bare Ru(0001) surface, Si atom (bonded to C and 3 Cl) of intact adsorbed Si(nPr)Cl3, coverage 0.99 per nm²
functional: r2SCAN ΔSCF on r2SCAN+rVV10 geometries
remark: not checked against measurements; at best metastable, as a reacted form is lower
core-level Si 2p3/2 binding-energy shift (relative to Si bonded to C and 3 Cl in gaseous Si(nPr)Cl3, after adding the adsorbate-free surface's work function): -1.06 eV
initial-state part of the Si 2p3/2 shift (relative to Si bonded to C and 3 Cl in gaseous Si(nPr)Cl3, after adding the adsorbate-free surface's work function): 1.38 eV
final-state (screening) part of the Si 2p3/2 shift (relative to Si bonded to C and 3 Cl in gaseous Si(nPr)Cl3, after adding the adsorbate-free surface's work function): -2.44 eV